Relaxed structures from a DFT study of the etch step (*N)2(*NH)SiF + HF(g) + HF(g) → (*N)2SiF2 + *NH2 + HF(g) (HF breaking the Si-N back bond (to *NH), with a second HF as the proton's relay) on amorphous Si3N4 with 4.3 NH2 and 4.3 NH per nm²

They can include metastable forms, forms that only their symmetry keeps from distorting, and reference structures, such as a clean host or a free molecule. Many lattices were held, and may come from another functional. Learned potentials proposed many of the starting structures, and made any amorphous part.

A slab (3 F, 28 H, 45 N and 31 Si atoms), relaxed in r2SCAN+rVV10 with the first 39 atoms held:
107
Lattice="10.7284 0 0 0.5929 10.8538 0 0 0 25" pbc="T T F"
H 2.188 4.547 6
H 5.754 2.33 6.18
H 10.494 4.261 6.169
H 3.997 7.335 6.398
H 6.981 8.052 6.418
H 3.483 2.948 6.589
H 6.258 10.457 6.727
H 5.228 4.859 6.786
Si 1.007 4.577 6.898
H 1.956 8.568 7.009
H 10.335 1.802 7.179
N 3.734 6.919 7.282
Si 5.192 1.868 7.478
N 3.711 2.662 7.536
N 8.811 6.255 7.483
H 2.967 10.382 7.474
N 5.474 0.144 7.553
H 8.732 0.884 7.606
H 11.187 8.916 7.608
N 0.959 6.191 7.706
Si 7.428 7.49 7.714
N 8.138 0.096 7.828
Si 4.791 5.75 7.882
Si 2.231 7.385 7.867
N 10.335 8.554 8.019
N 1.193 3.546 8.275
Si 10.277 6.88 8.401
N 3.258 10.443 8.433
Si 10.619 2.415 8.501
N 6.178 6.616 8.522
Si 6.697 0.455 8.707
N 6.376 2.136 8.839
Si 2.889 3.427 8.774
Si 9.291 9.658 8.783
Si 8.696 4.95 8.914
N 7.897 8.588 8.904
N 9.094 3.269 8.985
N 3.942 4.813 9.137
N 2.371 7.853 9.543
Si 2.256 0.797 9.614
N 0.536 1.143 9.566
Si 3.476 9.261 9.639
Si 7.5 3.032 9.816
N 9.8 5.963 9.782
N 7.269 4.736 9.884
N 3.074 2.268 9.999
N 4.976 8.644 10.032
Si 6.635 8.897 10.039
Si 6.425 6.2 10.222
N 9.642 10.537 10.307
N 7.092 10.522 10.354
Si 3.913 5.098 10.827
N 3.404 10.563 10.806
Si 10.52 0.28 10.909
Si 1.959 7.074 11.112
N 7.04 7.586 11.096
N 5.006 6.284 11.238
N 2.289 5.349 11.27
N 7.757 2.436 11.43
Si 10.026 5.756 11.449
Si 8.426 10.301 11.471
Si 3.601 2.456 11.636
Si 4.709 7.942 11.643
N 0.949 9.687 11.615
N 4.615 3.794 11.665
N 10.528 4.122 11.805
N 11.097 7.069 11.75
N 4.715 1.262 12.185
N 3.033 8.004 12.152
N 10.42 1.365 12.272
Si 9.419 2.818 12.292
Si 4.339 10.701 12.262
Si 6.377 1.808 12.399
Si 1.449 4.268 12.404
Si 10.615 8.582 12.435
N 8.929 8.874 12.365
N 8.703 6.012 12.491
N 2.178 2.68 12.584
H 4.871 4.11 12.597
Si 7.892 7.491 12.579
N 5.277 9.294 12.623
N 7.259 0.365 12.915
Si 2.121 9.367 12.859
H 8.603 5.297 13.217
Si 1.216 1.392 13.264
N 2.925 10.835 13.32
H 7.255 10.55 13.423
H 5.41 9.085 13.61
H 8.017 0.544 13.718
F 6.261 2.752 13.682
N 8.931 3.342 13.852
N 0.835 8.816 13.873
N 1.602 4.98 13.95
N 7.019 7.525 14.044
H 1.348 5.948 14.084
H 8.281 2.78 14.389
H 9.753 3.477 14.436
H 6.909 6.652 14.541
H 0.875 8.258 14.712
H 7.185 8.292 14.693
N 0.648 1.78 14.825
H 1.403 4.416 14.765
F 8.598 0.578 14.993
H 10.485 1.34 15.065
F 7.382 10.033 15.43
H 8.22 10.625 15.365
H 1.307 1.649 15.583

A slab (3 F, 28 H, 45 N and 31 Si atoms), relaxed in r2SCAN+rVV10 with the first 39 atoms held:
107
Lattice="10.7284 0 0 0.5929 10.8538 0 0 0 25" pbc="T T F"
H 2.188 4.547 6
H 5.754 2.33 6.18
H 10.494 4.261 6.169
H 3.997 7.335 6.398
H 6.981 8.052 6.418
H 3.483 2.948 6.589
H 6.258 10.457 6.727
H 5.228 4.859 6.786
Si 1.007 4.577 6.898
H 1.956 8.568 7.009
H 10.335 1.802 7.179
N 3.734 6.919 7.282
Si 5.192 1.868 7.478
N 3.711 2.662 7.536
N 8.811 6.255 7.483
H 2.967 10.382 7.474
N 5.474 0.144 7.553
H 8.732 0.884 7.606
H 11.187 8.916 7.608
N 0.959 6.191 7.706
Si 7.428 7.49 7.714
N 8.138 0.096 7.828
Si 4.791 5.75 7.882
Si 2.231 7.385 7.867
N 10.335 8.554 8.019
N 1.193 3.546 8.275
Si 10.277 6.88 8.401
N 3.258 10.443 8.433
Si 10.619 2.415 8.501
N 6.178 6.616 8.522
Si 6.697 0.455 8.707
N 6.376 2.136 8.839
Si 2.889 3.427 8.774
Si 9.291 9.658 8.783
Si 8.696 4.95 8.914
N 7.897 8.588 8.904
N 9.094 3.269 8.985
N 3.942 4.813 9.137
N 2.371 7.853 9.543
Si 2.256 0.795 9.616
N 0.535 1.145 9.572
Si 3.48 9.259 9.638
Si 7.499 3.036 9.812
N 9.802 5.96 9.782
N 7.267 4.737 9.877
N 3.076 2.266 9.998
N 4.974 8.635 10.031
Si 6.633 8.893 10.042
Si 6.425 6.2 10.222
N 9.637 10.534 10.309
N 7.088 10.519 10.357
Si 3.916 5.097 10.827
N 3.41 10.561 10.806
Si 10.516 0.278 10.909
Si 1.961 7.073 11.11
N 7.052 7.579 11.091
N 5.008 6.283 11.241
N 2.291 5.347 11.268
N 7.758 2.458 11.43
Si 10.028 5.752 11.448
Si 8.418 10.284 11.472
Si 3.609 2.453 11.633
N 0.949 9.686 11.612
N 4.618 3.794 11.664
Si 4.708 7.939 11.652
N 10.532 4.117 11.808
N 11.099 7.065 11.751
N 4.726 1.261 12.183
N 3.03 8.001 12.152
N 10.415 1.36 12.284
Si 9.417 2.823 12.29
Si 4.351 10.697 12.26
Si 6.384 1.809 12.395
Si 1.455 4.267 12.404
Si 10.615 8.579 12.43
N 8.929 8.866 12.365
N 8.705 6.001 12.489
N 2.183 2.678 12.58
H 4.873 4.111 12.596
Si 7.89 7.479 12.581
N 5.282 9.292 12.608
N 7.306 0.386 12.911
Si 2.122 9.367 12.855
H 8.635 5.305 13.235
Si 1.226 1.391 13.258
N 2.927 10.835 13.315
H 8.127 0.672 13.472
H 5.522 9.156 13.587
F 6.261 2.751 13.683
H 7.407 10.614 13.671
N 8.935 3.303 13.865
N 1.612 4.983 13.947
N 0.831 8.824 13.872
N 7.022 7.493 14.04
H 1.377 5.957 14.071
H 8.173 2.863 14.362
H 9.736 3.355 14.489
H 6.95 6.637 14.57
H 7.067 8.319 14.638
H 0.873 8.258 14.706
N 0.681 1.797 14.83
H 1.391 4.431 14.764
F 7.068 10.117 14.974
H 10.556 1.329 15.129
H 8.138 10.85 15.403
F 8.347 0.606 15.476
H 1.375 1.706 15.563

A slab (3 F, 28 H, 45 N and 31 Si atoms), relaxed in r2SCAN+rVV10 with the first 39 atoms held:
107
Lattice="10.7284 0 0 0.5929 10.8538 0 0 0 25" pbc="T T F"
H 2.188 4.547 6
H 5.754 2.33 6.18
H 10.494 4.261 6.169
H 3.997 7.335 6.398
H 6.981 8.052 6.418
H 3.483 2.948 6.589
H 6.258 10.457 6.727
H 5.228 4.859 6.786
Si 1.007 4.577 6.898
H 1.956 8.568 7.009
H 10.335 1.802 7.179
N 3.734 6.919 7.282
Si 5.192 1.868 7.478
N 3.711 2.662 7.536
N 8.811 6.255 7.483
H 2.967 10.382 7.474
N 5.474 0.144 7.553
H 8.732 0.884 7.606
H 11.187 8.916 7.608
N 0.959 6.191 7.706
Si 7.428 7.49 7.714
N 8.138 0.096 7.828
Si 4.791 5.75 7.882
Si 2.231 7.385 7.867
N 10.335 8.554 8.019
N 1.193 3.546 8.275
Si 10.277 6.88 8.401
N 3.258 10.443 8.433
Si 10.619 2.415 8.501
N 6.178 6.616 8.522
Si 6.697 0.455 8.707
N 6.376 2.136 8.839
Si 2.889 3.427 8.774
Si 9.291 9.658 8.783
Si 8.696 4.95 8.914
N 7.897 8.588 8.904
N 9.094 3.269 8.985
N 3.942 4.813 9.137
N 2.371 7.853 9.543
Si 2.27 0.802 9.612
N 0.549 1.147 9.567
Si 3.485 9.267 9.638
N 9.8 5.963 9.788
Si 7.503 3.01 9.874
N 7.271 4.728 9.898
N 3.084 2.263 9.994
N 4.981 8.647 10.035
Si 6.643 8.887 10.043
Si 6.418 6.184 10.224
N 9.664 10.537 10.292
N 7.09 10.514 10.358
Si 3.878 5.132 10.81
N 3.433 10.578 10.811
Si 10.541 0.282 10.898
Si 1.94 7.091 11.107
N 7.06 7.565 11.085
N 4.992 6.302 11.237
N 2.254 5.373 11.253
Si 10.025 5.745 11.45
Si 8.432 10.338 11.43
N 7.823 2.401 11.473
Si 3.637 2.468 11.62
N 4.56 3.838 11.608
Si 4.692 7.953 11.641
N 0.961 9.683 11.594
N 11.081 7.078 11.76
N 10.517 4.119 11.852
N 3.021 8.007 12.159
N 4.744 1.306 12.255
N 10.47 1.342 12.291
Si 9.412 2.773 12.283
Si 4.375 10.728 12.271
Si 1.457 4.276 12.401
Si 10.609 8.599 12.414
N 8.922 8.901 12.354
H 4.938 4.141 12.494
N 8.694 6.009 12.499
N 2.198 2.696 12.568
Si 7.9 7.508 12.562
N 5.285 9.295 12.62
Si 6.35 1.864 12.815
Si 2.126 9.379 12.843
N 7.424 0.385 12.936
Si 1.27 1.404 13.238
F 6.348 3.412 13.329
N 2.94 10.831 13.319
H 8.275 0.746 13.401
H 8.804 5.513 13.376
H 5.397 9.134 13.617
H 7.648 10.535 13.583
N 8.912 2.849 13.937
N 1.637 5.011 13.941
N 0.819 8.857 13.869
H 1.439 6 14.018
N 7.123 7.512 14.074
H 8.171 3.476 14.214
F 6.019 1.508 14.498
H 6.716 6.673 14.457
H 9.677 2.845 14.605
H 1.302 4.505 14.75
H 0.881 8.239 14.665
H 6.991 8.315 14.669
N 0.799 1.843 14.845
H 5.788 0.2 15.103
H 0.19 1.16 15.285
F 6.345 10.119 15.352
H 1.604 1.961 15.453

A slab (3 F, 28 H, 45 N and 31 Si atoms), relaxed in r2SCAN+rVV10 with the first 39 atoms held:
107
Lattice="10.7284 0 0 0.5929 10.8538 0 0 0 25" pbc="T T F"
H 2.188 4.547 6
H 5.754 2.33 6.18
H 10.494 4.261 6.169
H 3.997 7.335 6.398
H 6.981 8.052 6.418
H 3.483 2.948 6.589
H 6.258 10.457 6.727
H 5.228 4.859 6.786
Si 1.007 4.577 6.898
H 1.956 8.568 7.009
H 10.335 1.802 7.179
N 3.734 6.919 7.282
Si 5.192 1.868 7.478
N 3.711 2.662 7.536
N 8.811 6.255 7.483
H 2.967 10.382 7.474
N 5.474 0.144 7.553
H 8.732 0.884 7.606
H 11.187 8.916 7.608
N 0.959 6.191 7.706
Si 7.428 7.49 7.714
N 8.138 0.096 7.828
Si 4.791 5.75 7.882
Si 2.231 7.385 7.867
N 10.335 8.554 8.019
N 1.193 3.546 8.275
Si 10.277 6.88 8.401
N 3.258 10.443 8.433
Si 10.619 2.415 8.501
N 6.178 6.616 8.522
Si 6.697 0.455 8.707
N 6.376 2.136 8.839
Si 2.889 3.427 8.774
Si 9.291 9.658 8.783
Si 8.696 4.95 8.914
N 7.897 8.588 8.904
N 9.094 3.269 8.985
N 3.942 4.813 9.137
N 2.371 7.853 9.543
Si 2.258 0.791 9.607
N 0.545 1.149 9.555
Si 3.493 9.265 9.645
Si 7.504 3.024 9.826
N 9.798 5.964 9.78
N 7.26 4.734 9.872
N 3.046 2.281 9.994
N 4.991 8.641 10.008
Si 6.651 8.923 10.058
Si 6.421 6.202 10.214
N 9.649 10.563 10.286
N 7.113 10.536 10.387
Si 3.924 5.094 10.808
N 3.449 10.585 10.804
Si 10.523 0.287 10.887
Si 2.003 7.062 11.108
N 6.984 7.588 11.114
N 4.998 6.27 11.224
N 2.32 5.32 11.292
Si 10.039 5.747 11.439
N 7.689 2.501 11.491
Si 8.458 10.351 11.504
Si 3.506 2.425 11.631
Si 4.762 7.953 11.636
N 0.976 9.687 11.559
N 0.418 7.031 11.746
N 4.574 3.774 11.772
N 10.515 4.115 11.805
N 3.065 8.005 12.138
N 4.709 1.373 12.183
N 8.972 8.788 12.219
N 10.445 1.374 12.258
Si 9.393 2.807 12.304
Si 4.414 10.764 12.263
Si 1.417 4.285 12.416
Si 10.648 8.561 12.359
Si 6.098 2.66 12.471
N 8.72 6.002 12.471
Si 7.915 7.482 12.549
N 2.144 2.715 12.609
N 5.29 9.325 12.592
H 4.454 4.237 12.683
Si 2.154 9.387 12.806
N 7.805 0.167 13.115
F 6.499 4.173 13.089
Si 1.219 1.392 13.244
H 8.598 5.318 13.206
N 2.34 0.004 13.291
H 7.898 1.142 13.357
H 5.601 9.226 13.551
H 9.121 10.534 13.638
N 0.837 8.852 13.823
N 8.932 3.048 13.925
F 6.263 2.089 13.979
N 1.584 5.016 13.958
H 1.329 5.99 14.048
N 7.098 7.507 14.036
H 7.295 10.584 14.142
H 8.034 3.377 14.238
H 6.866 6.642 14.5
H 9.657 3.055 14.629
H 0.903 8.24 14.625
H 7.035 8.318 14.637
N 0.715 1.806 14.842
H 1.271 4.481 14.758
F 6.748 10.23 14.898
H 10.702 1.215 15.203
H 1.48 1.782 15.508

A slab (3 F, 28 H, 45 N and 31 Si atoms), relaxed in r2SCAN+rVV10 with the first 39 atoms held:
107
Lattice="10.7284 0 0 0.5929 10.8538 0 0 0 25" pbc="T T F"
H 2.188 4.547 6
H 5.754 2.33 6.18
H 10.494 4.261 6.169
H 3.997 7.335 6.398
H 6.981 8.052 6.418
H 3.483 2.948 6.589
H 6.258 10.457 6.727
H 5.228 4.859 6.786
Si 1.007 4.577 6.898
H 1.956 8.568 7.009
H 10.335 1.802 7.179
N 3.734 6.919 7.282
Si 5.192 1.868 7.478
N 3.711 2.662 7.536
N 8.811 6.255 7.483
H 2.967 10.382 7.474
N 5.474 0.144 7.553
H 8.732 0.884 7.606
H 11.187 8.916 7.608
N 0.959 6.191 7.706
Si 7.428 7.49 7.714
N 8.138 0.096 7.828
Si 4.791 5.75 7.882
Si 2.231 7.385 7.867
N 10.335 8.554 8.019
N 1.193 3.546 8.275
Si 10.277 6.88 8.401
N 3.258 10.443 8.433
Si 10.619 2.415 8.501
N 6.178 6.616 8.522
Si 6.697 0.455 8.707
N 6.376 2.136 8.839
Si 2.889 3.427 8.774
Si 9.291 9.658 8.783
Si 8.696 4.95 8.914
N 7.897 8.588 8.904
N 9.094 3.269 8.985
N 3.942 4.813 9.137
N 2.371 7.853 9.543
Si 2.254 0.797 9.614
N 0.534 1.143 9.569
Si 3.477 9.261 9.637
Si 7.499 3.031 9.819
N 9.802 5.961 9.781
N 7.269 4.736 9.885
N 3.077 2.265 9.997
N 4.976 8.646 10.033
Si 6.638 8.901 10.039
Si 6.424 6.199 10.22
N 7.093 10.524 10.348
N 9.638 10.534 10.314
Si 3.914 5.098 10.826
N 3.401 10.561 10.807
Si 10.516 0.28 10.911
Si 1.959 7.074 11.11
N 7.042 7.584 11.092
N 5.007 6.285 11.24
N 2.289 5.349 11.267
N 7.763 2.435 11.434
Si 10.03 5.75 11.446
Si 8.42 10.316 11.49
Si 3.616 2.455 11.63
Si 4.707 7.942 11.641
N 0.946 9.688 11.617
N 4.621 3.796 11.653
N 10.532 4.114 11.803
N 11.098 7.066 11.75
N 4.719 1.259 12.188
N 3.031 8.002 12.152
N 10.429 1.365 12.281
Si 9.416 2.813 12.289
Si 4.342 10.701 12.259
Si 6.401 1.768 12.415
Si 1.454 4.266 12.398
Si 10.613 8.579 12.432
N 8.927 8.868 12.371
N 8.706 6.005 12.487
N 2.19 2.684 12.576
H 4.899 4.102 12.581
Si 7.895 7.485 12.569
N 5.274 9.29 12.625
N 7.287 0.363 12.924
Si 2.12 9.367 12.855
H 8.623 5.298 13.221
Si 1.231 1.4 13.251
N 2.925 10.834 13.32
H 7.288 10.537 13.414
H 5.392 9.075 13.612
F 6.254 2.743 13.683
N 8.931 3.337 13.853
N 1.606 4.984 13.944
N 0.834 8.815 13.875
H 8.191 0.493 13.996
N 7.007 7.497 14.031
H 1.346 5.953 14.062
H 8.166 2.893 14.339
H 9.73 3.392 14.479
H 6.878 6.608 14.495
H 0.891 8.222 14.689
H 7.183 8.227 14.714
N 0.695 1.826 14.822
H 1.364 4.428 14.753
F 8.663 0.463 14.952
H 10.578 1.338 15.11
H 8.202 10.423 15.546
H 1.394 1.739 15.551
F 7.416 9.886 15.704

A slab (3 F, 28 H, 45 N and 31 Si atoms), relaxed in r2SCAN+rVV10 with the first 39 atoms held:
107
Lattice="10.7284 0 0 0.5929 10.8538 0 0 0 25" pbc="T T F"
H 2.188 4.547 6
H 5.754 2.33 6.18
H 10.494 4.261 6.169
H 3.997 7.335 6.398
H 6.981 8.052 6.418
H 3.483 2.948 6.589
H 6.258 10.457 6.727
H 5.228 4.859 6.786
Si 1.007 4.577 6.898
H 1.956 8.568 7.009
H 10.335 1.802 7.179
N 3.734 6.919 7.282
Si 5.192 1.868 7.478
N 3.711 2.662 7.536
N 8.811 6.255 7.483
H 2.967 10.382 7.474
N 5.474 0.144 7.553
H 8.732 0.884 7.606
H 11.187 8.916 7.608
N 0.959 6.191 7.706
Si 7.428 7.49 7.714
N 8.138 0.096 7.828
Si 4.791 5.75 7.882
Si 2.231 7.385 7.867
N 10.335 8.554 8.019
N 1.193 3.546 8.275
Si 10.277 6.88 8.401
N 3.258 10.443 8.433
Si 10.619 2.415 8.501
N 6.178 6.616 8.522
Si 6.697 0.455 8.707
N 6.376 2.136 8.839
Si 2.889 3.427 8.774
Si 9.291 9.658 8.783
Si 8.696 4.95 8.914
N 7.897 8.588 8.904
N 9.094 3.269 8.985
N 3.942 4.813 9.137
N 2.371 7.853 9.543
Si 2.269 0.797 9.618
N 0.546 1.141 9.561
Si 3.492 9.259 9.631
Si 7.493 3.039 9.81
N 9.794 5.965 9.79
N 7.27 4.743 9.883
N 3.076 2.273 10.009
N 4.986 8.626 10.011
Si 6.646 8.911 10.051
Si 6.421 6.205 10.219
N 7.105 10.534 10.339
N 9.647 10.532 10.303
Si 3.913 5.099 10.825
N 3.434 10.561 10.803
Si 10.532 0.252 10.887
Si 1.959 7.072 11.109
N 7.052 7.576 11.102
N 5.006 6.286 11.245
N 2.286 5.341 11.275
N 7.783 2.469 11.425
Si 10.015 5.754 11.447
Si 8.432 10.335 11.509
Si 3.635 2.463 11.641
N 4.634 3.804 11.639
Si 4.701 7.944 11.631
N 0.975 9.668 11.59
N 10.493 4.109 11.822
N 11.104 7.045 11.775
N 4.736 1.277 12.218
Si 9.434 2.738 12.191
N 3.032 7.993 12.15
N 10.475 1.351 12.255
N 8.965 8.87 12.336
Si 4.376 10.706 12.262
Si 1.433 4.268 12.407
Si 10.633 8.585 12.424
Si 6.443 1.723 12.454
H 4.981 4.099 12.544
N 8.685 6.001 12.521
N 2.21 2.713 12.604
Si 7.919 7.53 12.57
N 5.27 9.283 12.59
Si 2.14 9.374 12.845
N 7.369 0.387 12.874
Si 1.259 1.401 13.255
N 2.942 10.842 13.305
H 8.953 5.676 13.445
H 5.714 9.132 13.491
F 6.317 2.78 13.669
H 7.923 10.734 13.765
N 8.987 3.027 13.948
N 0.851 8.838 13.862
H 8.18 3.639 14.048
N 1.351 4.991 13.97
H 1.456 5.996 14.025
N 7.152 7.674 14.084
H 9.808 3.433 14.412
H 8.787 2.134 14.524
H 6.734 6.892 14.565
H 1.85 4.534 14.72
H 0.873 8.309 14.72
H 7.456 8.413 14.716
N 0.707 1.835 14.809
H 10.641 1.309 15.184
F 7.991 10.097 15.402
H 8.076 0.068 15.528
H 1.426 1.898 15.52
F 8.804 1.044 15.554

A slab (2 F, 27 H, 45 N and 31 Si atoms), relaxed in r2SCAN+rVV10 with the first 39 atoms held:
105
Lattice="10.7284 0 0 0.5929 10.8538 0 0 0 25" pbc="T T F"
H 2.188 4.547 6
H 5.754 2.33 6.18
H 10.494 4.261 6.169
H 3.997 7.335 6.398
H 6.981 8.052 6.418
H 3.483 2.948 6.589
H 6.258 10.457 6.727
H 5.228 4.859 6.786
Si 1.007 4.577 6.898
H 1.956 8.568 7.009
H 10.335 1.802 7.179
N 3.734 6.919 7.282
Si 5.192 1.868 7.478
N 3.711 2.662 7.536
N 8.811 6.255 7.483
H 2.967 10.382 7.474
N 5.474 0.144 7.553
H 8.732 0.884 7.606
H 11.187 8.916 7.608
N 0.959 6.191 7.706
Si 7.428 7.49 7.714
N 8.138 0.096 7.828
Si 4.791 5.75 7.882
Si 2.231 7.385 7.867
N 10.335 8.554 8.019
N 1.193 3.546 8.275
Si 10.277 6.88 8.401
N 3.258 10.443 8.433
Si 10.619 2.415 8.501
N 6.178 6.616 8.522
Si 6.697 0.455 8.707
N 6.376 2.136 8.839
Si 2.889 3.427 8.774
Si 9.291 9.658 8.783
Si 8.696 4.95 8.914
N 7.897 8.588 8.904
N 9.094 3.269 8.985
N 3.942 4.813 9.137
N 2.371 7.853 9.543
Si 2.258 0.794 9.606
N 0.546 1.157 9.56
Si 3.478 9.269 9.652
Si 7.507 3.02 9.826
N 9.797 5.968 9.783
N 7.27 4.745 9.897
N 3.062 2.279 9.99
N 4.979 8.638 9.967
Si 6.623 8.949 10.009
Si 6.403 6.21 10.216
N 7.096 10.546 10.348
N 9.638 10.584 10.276
Si 3.915 5.084 10.808
N 3.442 10.594 10.81
Si 10.515 0.291 10.887
Si 2.029 7.064 11.118
N 4.987 6.262 11.214
N 6.878 7.659 11.166
N 2.316 5.309 11.294
Si 10.039 5.764 11.449
N 7.676 2.485 11.489
N 0.99 9.691 11.548
Si 8.434 10.339 11.479
Si 3.488 2.407 11.64
Si 4.831 7.966 11.626
N 4.557 3.765 11.795
N 10.482 4.124 11.822
N 0.443 7.02 11.759
N 3.108 8.031 12.123
N 9.016 8.769 12.125
N 4.702 1.371 12.215
N 10.405 1.363 12.259
Si 9.389 2.789 12.318
Si 10.673 8.563 12.341
Si 4.381 10.772 12.29
Si 6.1 2.736 12.434
Si 1.399 4.267 12.413
N 8.741 6.059 12.516
Si 7.921 7.532 12.539
N 2.099 2.689 12.573
H 4.414 4.234 12.702
N 5.251 9.337 12.67
H 8.189 5.261 12.816
Si 2.159 9.383 12.806
H 6.214 9.614 12.864
F 6.541 4.262 12.986
N 8.058 10.844 13.05
N 2.322 0.004 13.31
Si 1.185 1.372 13.28
H 7.046 0.817 13.426
N 0.849 8.831 13.811
H 8.546 10.328 13.768
F 6.274 2.228 13.985
N 9.044 3.151 13.96
N 1.576 4.941 13.976
N 7.112 7.583 14.033
H 1.247 5.876 14.169
H 9.306 4.082 14.256
H 6.301 8.136 14.258
H 8.166 2.884 14.382
H 0.922 8.195 14.592
H 7.253 6.82 14.676
H 1.446 4.315 14.761
N 0.743 1.684 14.888
H 10.522 1.983 15.069
H 1.127 1.087 15.602

A slab (2 F, 27 H, 45 N and 31 Si atoms), relaxed in r2SCAN+rVV10 with the first 39 atoms held:
105
Lattice="10.7284 0 0 0.5929 10.8538 0 0 0 25" pbc="T T F"
H 2.188 4.547 6
H 5.754 2.33 6.18
H 10.494 4.261 6.169
H 3.997 7.335 6.398
H 6.981 8.052 6.418
H 3.483 2.948 6.589
H 6.258 10.457 6.727
H 5.228 4.859 6.786
Si 1.007 4.577 6.898
H 1.956 8.568 7.009
H 10.335 1.802 7.179
N 3.734 6.919 7.282
Si 5.192 1.868 7.478
N 3.711 2.662 7.536
N 8.811 6.255 7.483
H 2.967 10.382 7.474
N 5.474 0.144 7.553
H 8.732 0.884 7.606
H 11.187 8.916 7.608
N 0.959 6.191 7.706
Si 7.428 7.49 7.714
N 8.138 0.096 7.828
Si 4.791 5.75 7.882
Si 2.231 7.385 7.867
N 10.335 8.554 8.019
N 1.193 3.546 8.275
Si 10.277 6.88 8.401
N 3.258 10.443 8.433
Si 10.619 2.415 8.501
N 6.178 6.616 8.522
Si 6.697 0.455 8.707
N 6.376 2.136 8.839
Si 2.889 3.427 8.774
Si 9.291 9.658 8.783
Si 8.696 4.95 8.914
N 7.897 8.588 8.904
N 9.094 3.269 8.985
N 3.942 4.813 9.137
N 2.371 7.853 9.543
Si 2.262 0.792 9.609
N 0.55 1.152 9.554
Si 3.489 9.267 9.644
Si 7.507 3.02 9.825
N 9.802 5.962 9.781
N 7.267 4.74 9.89
N 3.061 2.279 9.991
N 4.987 8.629 9.971
Si 6.637 8.942 10.04
Si 6.413 6.206 10.213
N 9.643 10.569 10.282
N 7.105 10.547 10.362
Si 3.914 5.092 10.806
N 3.465 10.589 10.807
Si 10.516 0.293 10.885
Si 2.007 7.059 11.106
N 6.934 7.619 11.145
N 4.992 6.267 11.221
N 2.31 5.311 11.286
Si 10.04 5.758 11.445
N 7.678 2.496 11.49
Si 8.442 10.367 11.503
Si 3.494 2.414 11.637
Si 4.773 7.962 11.612
N 0.995 9.701 11.557
N 4.557 3.775 11.787
N 10.491 4.124 11.822
N 0.427 7.03 11.751
N 3.077 8.01 12.118
N 4.717 1.388 12.209
N 10.431 1.379 12.245
N 9.019 8.797 12.19
Si 9.392 2.79 12.315
Si 4.423 10.774 12.278
Si 6.096 2.734 12.435
Si 1.404 4.269 12.411
Si 10.681 8.573 12.354
N 8.752 6.058 12.513
Si 7.944 7.537 12.522
N 2.115 2.699 12.582
N 5.26 9.326 12.595
H 4.411 4.236 12.696
Si 2.175 9.391 12.801
H 8.254 5.267 12.907
F 6.528 4.269 12.992
N 7.659 0.123 13.062
N 2.348 0.012 13.301
Si 1.201 1.374 13.269
H 5.934 9.237 13.349
H 7.28 0.96 13.448
N 0.872 8.832 13.818
H 8.689 10.411 13.771
F 6.272 2.237 13.99
N 9.038 3.157 13.955
N 1.578 4.953 13.973
N 7.098 7.733 14.016
H 1.236 5.884 14.16
H 9.404 4.039 14.288
H 6.468 6.985 14.285
H 8.138 2.965 14.368
H 0.971 8.174 14.579
H 1.456 4.328 14.76
H 7.689 7.952 14.809
N 0.742 1.68 14.877
H 10.506 1.936 15.049
H 1.138 1.09 15.591

A slab (2 F, 27 H, 45 N and 31 Si atoms), relaxed in r2SCAN+rVV10 with the first 39 atoms held:
105
Lattice="10.7284 0 0 0.5929 10.8538 0 0 0 25" pbc="T T F"
H 2.188 4.547 6
H 5.754 2.33 6.18
H 10.494 4.261 6.169
H 3.997 7.335 6.398
H 6.981 8.052 6.418
H 3.483 2.948 6.589
H 6.258 10.457 6.727
H 5.228 4.859 6.786
Si 1.007 4.577 6.898
H 1.956 8.568 7.009
H 10.335 1.802 7.179
N 3.734 6.919 7.282
Si 5.192 1.868 7.478
N 3.711 2.662 7.536
N 8.811 6.255 7.483
H 2.967 10.382 7.474
N 5.474 0.144 7.553
H 8.732 0.884 7.606
H 11.187 8.916 7.608
N 0.959 6.191 7.706
Si 7.428 7.49 7.714
N 8.138 0.096 7.828
Si 4.791 5.75 7.882
Si 2.231 7.385 7.867
N 10.335 8.554 8.019
N 1.193 3.546 8.275
Si 10.277 6.88 8.401
N 3.258 10.443 8.433
Si 10.619 2.415 8.501
N 6.178 6.616 8.522
Si 6.697 0.455 8.707
N 6.376 2.136 8.839
Si 2.889 3.427 8.774
Si 9.291 9.658 8.783
Si 8.696 4.95 8.914
N 7.897 8.588 8.904
N 9.094 3.269 8.985
N 3.942 4.813 9.137
N 2.371 7.853 9.543
Si 2.259 0.79 9.61
N 0.547 1.153 9.56
Si 3.492 9.266 9.643
Si 7.504 3.023 9.828
N 9.797 5.966 9.782
N 7.262 4.738 9.879
N 3.052 2.28 9.994
N 4.988 8.628 9.977
Si 6.64 8.938 10.042
Si 6.417 6.204 10.215
N 9.643 10.57 10.281
N 7.105 10.544 10.364
Si 3.919 5.094 10.804
N 3.467 10.587 10.806
Si 10.514 0.294 10.889
Si 2.011 7.061 11.104
N 6.944 7.612 11.142
N 4.995 6.268 11.223
N 2.318 5.316 11.287
Si 10.045 5.75 11.443
N 7.678 2.51 11.501
Si 8.445 10.354 11.499
Si 3.501 2.42 11.634
Si 4.775 7.96 11.617
N 0.991 9.7 11.554
N 0.433 7.028 11.745
N 4.561 3.775 11.771
N 10.51 4.114 11.811
N 3.076 8.011 12.122
N 4.715 1.388 12.213
N 9.013 8.784 12.185
N 10.432 1.379 12.26
Si 9.377 2.806 12.319
Si 10.676 8.566 12.348
Si 4.423 10.773 12.276
Si 1.412 4.282 12.411
Si 6.094 2.718 12.456
N 8.737 6.024 12.487
Si 7.95 7.506 12.523
N 2.138 2.715 12.607
N 5.261 9.327 12.599
H 4.427 4.239 12.68
Si 2.171 9.393 12.796
F 6.481 4.233 13.05
N 7.684 0.114 13.057
Si 1.206 1.394 13.24
H 8.533 5.285 13.157
N 2.34 0.018 13.292
H 7.372 0.98 13.438
H 5.923 9.228 13.362
N 0.863 8.841 13.818
H 8.703 10.386 13.758
N 8.954 3.268 13.911
F 6.282 2.175 13.998
N 1.594 5.008 13.958
N 7.116 7.7 14.023
H 1.286 5.966 14.06
H 6.575 6.904 14.341
H 8.1 2.971 14.358
H 9.733 3.267 14.559
H 0.963 8.185 14.581
N 0.701 1.804 14.841
H 1.313 4.448 14.753
H 7.678 8.039 14.792
H 10.624 1.275 15.158
H 1.44 1.69 15.526
